Simulation summary

Formula & Space group & Functional & Result \\
\hline
Rb$_{2}$KCd$_{2}$Cl$_{7}$ & #139 & r2SCAN+rVV10 & mean Bader atomic volume of rubidium 29.1 Å³; mean Bader atomic volume of potassium 23.7 Å³; mean Bader atomic volume of cadmium 15.1 Å³; mean Bader atomic volume of chlorine 32.8 Å³ \\
SrNiPdAs$_{2}$ & #139 & r2SCAN & mean Bader atomic volume of strontium 17.2 Å³; mean Bader atomic volume of nickel 13.8 Å³; mean Bader atomic volume of palladium 19.4 Å³; mean Bader atomic volume of arsenic 20.7 Å³ \\
TaNbO$_{5}$ & #14 & r2SCAN & mean Bader atomic volume of tantalum 12.5 Å³; mean Bader atomic volume of niobium 9.0 Å³; mean Bader atomic volume of oxygen 18.1 Å³ \\
V$_{3}$Fe$_{4}$ & #148 & r2SCAN & mean Bader atomic volume of vanadium 10.6 Å³; mean Bader atomic volume of iron 13.9 Å³ \\
Sc$_{2}$NiRh$_{3}$ & #166 & r2SCAN & mean Bader atomic volume of scandium 10.9 Å³; mean Bader atomic volume of nickel 13.5 Å³; mean Bader atomic volume of rhodium 19.1 Å³ \\
Sc4GeSiN2 & P-6m2 & r2SCAN & mean Bader atomic volume of scandium 10.2 Å³; mean Bader atomic volume of germanium 26.0 Å³; mean Bader atomic volume of silicon 25.7 Å³; mean Bader atomic volume of nitrogen 14.5 Å³ \\
Hg4TeSeS2 & I-42m & r2SCAN+rVV10 & mean Bader atomic volume of mercury 26.8 Å³; mean Bader atomic volume of tellurium 37.4 Å³; mean Bader atomic volume of selenium 30.4 Å³; mean Bader atomic volume of sulfur 26.8 Å³ \\
Ca2TiO4 & Pnma & r2SCAN & mean Bader atomic volume of calcium 12.2 Å³; mean Bader atomic volume of titanium 8.5 Å³; mean Bader atomic volume of oxygen 17.6 Å³ \\
Ru$_{5}$Al$_{6}$Ge & #71 & r2SCAN & mean Bader atomic volume of ruthenium 22.6 Å³; mean Bader atomic volume of aluminum 5.2 Å³; mean Bader atomic volume of germanium 18.3 Å³ \\
SrLaMg$_{2}$Rh & #123 & r2SCAN & mean Bader atomic volume of strontium 27.2 Å³; mean Bader atomic volume of lanthanum 30.2 Å³; mean Bader atomic volume of magnesium 18.4 Å³; mean Bader atomic volume of rhodium 55.7 Å³ \\
Zr3Te & P4/mmm & r2SCAN & mean Bader atomic volume of zirconium 20.4 Å³; mean Bader atomic volume of tellurium 28.9 Å³ \\
BaLa$_{4}$Se$_{5}$ & #12 & r2SCAN+rVV10 & mean Bader atomic volume of barium 26.6 Å³; mean Bader atomic volume of lanthanum 23.9 Å³; mean Bader atomic volume of selenium 34.2 Å³ \\
Sc4Ni2ZnGa & R-3m & r2SCAN & mean Bader atomic volume of scandium 11.4 Å³; mean Bader atomic volume of nickel 22.5 Å³; mean Bader atomic volume of zinc 21.9 Å³; mean Bader atomic volume of gallium 23.9 Å³ \\
CoFe(PO$_{4}$)F & #9 & r2SCAN+U & mean Bader atomic volume of cobalt 9.8 Å³; mean Bader atomic volume of iron 10.4 Å³; mean Bader atomic volume of phosphorus 2.7 Å³; mean Bader atomic volume of oxygen 13.7 Å³; mean Bader atomic volume of fluorine 12.9 Å³ \\
C$_{2}$H$_{9}$NO$_{6}$P$_{2}$ & #2 & r2SCAN+rVV10 & mean Bader atomic volume of carbon 9.5 Å³; mean Bader atomic volume of hydrogen 3.4 Å³; mean Bader atomic volume of phosphorus 3.4 Å³; mean Bader atomic volume of oxygen 17.2 Å³; mean Bader atomic volume of nitrogen 11.4 Å³ \\
C$_{24}$H$_{22}$Cu$_{2}$I$_{2}$N$_{4}$ & #2 & r2SCAN+rVV10 & mean Bader atomic volume of nitrogen 12.3 Å³; mean Bader atomic volume of hydrogen 6.3 Å³; mean Bader atomic volume of copper 17.1 Å³; mean Bader atomic volume of carbon 9.8 Å³; mean Bader atomic volume of iodine 47.6 Å³ \\
CsKBiF$_{6}$ & #163 & r2SCAN & mean Bader atomic volume of cesium 38.2 Å³; mean Bader atomic volume of potassium 20.2 Å³; mean Bader atomic volume of bismuth 14.9 Å³; mean Bader atomic volume of fluorine 18.7 Å³ \\
Ba$_{2}$Cu$_{7}$Al$_{12}$ & #174 & r2SCAN & mean Bader atomic volume of barium 23.9 Å³; mean Bader atomic volume of copper 23.7 Å³; mean Bader atomic volume of aluminum 12.2 Å³ \\
Y$_{2}$Pt$_{4}$CuAs$_{3}$ & #115 & r2SCAN & mean Bader atomic volume of yttrium 15.7 Å³; mean Bader atomic volume of platinum 21.8 Å³; mean Bader atomic volume of copper 13.0 Å³; mean Bader atomic volume of arsenic 17.2 Å³ \\
AlMo$_{4}$Te$_{4}$Se$_{4}$ & #216 & r2SCAN & mean Bader atomic volume of aluminum 7.7 Å³; mean Bader atomic volume of molybdenum 15.1 Å³; mean Bader atomic volume of tellurium 33.8 Å³; mean Bader atomic volume of selenium 27.0 Å³ \\
RaCdF4 & Cmc21 & r2SCAN & mean Bader atomic volume of radium 28.4 Å³; mean Bader atomic volume of cadmium 14.6 Å³; mean Bader atomic volume of fluorine 16.0 Å³ \\
La$_{2}$Mg$_{3}$Ag$_{4}$ & #64 & r2SCAN & mean Bader atomic volume of lanthanum 25.6 Å³; mean Bader atomic volume of magnesium 8.4 Å³; mean Bader atomic volume of silver 33.5 Å³ \\
Li$_{4}$Ca$_{3}$Ge$_{2}$N$_{6}$ & #12 & r2SCAN & mean Bader atomic volume of lithium 3.0 Å³; mean Bader atomic volume of calcium 12.7 Å³; mean Bader atomic volume of germanium 9.4 Å³; mean Bader atomic volume of nitrogen 18.1 Å³ \\
VCr$_{2}$Pd$_{9}$ & #123 & r2SCAN & mean Bader atomic volume of vanadium 10.0 Å³; mean Bader atomic volume of chromium 10.8 Å³; mean Bader atomic volume of palladium 16.1 Å³ \\
Rb$_{4}$SbBr & #15 & r2SCAN+rVV10 & mean Bader atomic volume of rubidium 35.5 Å³; mean Bader atomic volume of antimony 85.6 Å³; mean Bader atomic volume of bromine 51.5 Å³ \\
ZrCuGaGe & #129 & r2SCAN & mean Bader atomic volume of zirconium 14.5 Å³; mean Bader atomic volume of copper 13.1 Å³; mean Bader atomic volume of gallium 19.2 Å³; mean Bader atomic volume of germanium 19.3 Å³ \\
CaPt3Al5 & Pnma & r2SCAN & mean Bader atomic volume of calcium 13.5 Å³; mean Bader atomic volume of platinum 35.2 Å³; mean Bader atomic volume of aluminum 7.1 Å³ \\
CoPd2Se6 & C2/m & r2SCAN+rVV10 & mean Bader atomic volume of cobalt 10.4 Å³; mean Bader atomic volume of palladium 15.4 Å³; mean Bader atomic volume of selenium 24.3 Å³ \\
YbYSe$_{3}$ & #63 & r2SCAN+rVV10 & mean Bader atomic volume of ytterbium 15.0 Å³; mean Bader atomic volume of yttrium 15.4 Å³; mean Bader atomic volume of selenium 31.7 Å³ \\
Ba$_{4}$AgAu$_{3}$ & #25 & r2SCAN & mean Bader atomic volume of barium 31.0 Å³; mean Bader atomic volume of silver 36.1 Å³; mean Bader atomic volume of gold 38.1 Å³ \\
KS$_{2}$ (potassium tetrasulfide) & #122 & r2SCAN+rVV10 & mean Bader atomic volume of potassium 21.5 Å³; mean Bader atomic volume of sulfur 30.9 Å³ \\
Cu2GeO3 & Cc & r2SCAN & mean Bader atomic volume of copper 13.8 Å³; mean Bader atomic volume of germanium 8.0 Å³; mean Bader atomic volume of oxygen 13.0 Å³ \\